With DFT (PBEsol), we obtain for IrSbTe [P2₁/c, No. 14] a density of states within about 0.4 eV of the Fermi level of 0.088 states/eV per atom, a shear modulus (Hill average) of 72.86 GPa, a Young's modulus (Hill average) of 184.5 GPa, a Poisson's ratio (Hill average) of 0.266, a longitudinal speed of sound in a polycrystal of 4.620 km/s and a transverse speed of sound in a polycrystal of 2.607 km/s.
With BLYP+SOC, we obtain for FeTa₂W [P4/mmm, No. 123] (ferromagnetic (100) sheets with alternating magnetization) a density of states within about 0.4 eV of the Fermi level of 0.753 states/eV per atom, a largest spin moment on one atom of 0.580 μB and a largest orbital moment on one atom, in size of 0.040 μB.
With HSE06 hybrid DFT, we obtain for Bi₃Co₂MnS₆ [C2/m, No. 12] a density of states within about 0.4 eV of the Fermi level of 0.204 states/eV per atom, a spin polarisation near the Fermi level of 37.27 % and a largest spin moment on one atom of 4.028 μB.
Calculations on bilayer strontium ruthenate [I4/mmm, No. 139] ((001) plane strained biaxially by -0.8%) with r2SCAN meta-GGA yield a density of states within about 0.4 eV of the Fermi level of 0.259 states/eV per atom, a spin polarisation near the Fermi level of -81.26 %, a largest spin moment on one atom of 1.428 μB, an energy relative to the unstrained cell of 2.218 meV/atom and a mean in-plane stress, positive in tension of -2.824 GPa.
Calculations on Au₅Mn [Pmmn, No. 59] ((100) plane strained biaxially by +2.4%) with DFT-LDA yield a density of states within about 0.4 eV of the Fermi level of 0.393 states/eV per atom, a spin polarisation near the Fermi level of -27.18 % and a largest spin moment on one atom of 3.816 μB.
With DFT (PBEsol), we obtain for Ca2AlGaN2 [Pmma] (remark: doubtful) a density of states within about 0.4 eV of the Fermi level of 0.165 states/eV per atom.
With GFN1-xTB (tight binding), we obtain for Mo₃S₈V [Cmcm, No. 63] (remark: doubtful: it relaxed to a cell whose proportions differ from the given one's by over 8%) a density of states within about 0.4 eV of the Fermi level of 0.675 states/eV per atom and an energy relative to the Pmm2 order of 30.09 meV/atom.
With DFT (PBEsol), we obtain for Cu₃NiZr₁₂ [I4/mmm, No. 139] a density of states within about 0.4 eV of the Fermi level of 0.902 states/eV per atom, a shear modulus (Hill average) of 44.33 GPa, a Young's modulus (Hill average) of 117.7 GPa, an elastic constant C11 of 180.9 GPa, an elastic constant C12 of 64.64 GPa and an elastic constant C13 of 97.25 GPa.
Calculations on C₃Pb₅Si₄ [Pm, No. 6] with TM yield a density of states within about 0.4 eV of the Fermi level of 0.283 states/eV per atom.
Calculations on Ga₃In₃PSb₅ [Pmm2, No. 25] with N12-SX yield a density of states within about 0.4 eV of the Fermi level of 0.339 states/eV per atom.
Calculations on C14 Co₂Ta [P6₃/mmc, No. 194] ((101̄0) plane strained biaxially by +3.6%) with LAK yield a density of states within about 0.4 eV of the Fermi level of 1.308 states/eV per atom.
Calculations on Au₃Ni₅ [I4̄m2, No. 119] (ferromagnetic order) with HSE06 hybrid DFT yield a density of states within about 0.4 eV of the Fermi level of 0.288 states/eV per atom, a spin polarisation near the Fermi level of -20.16 % and a largest spin moment on one atom of 0.962 μB.